[HSE] BiMg2SbO6 (space group R3): high-frequency relative permittivity = 4.27, optical index n = 2.07, n_max − n_min = 0.003, reflectance R (hν < Eg) = 0.121, electronic contribution to the polarizability = 15.1 Å³ per formula unit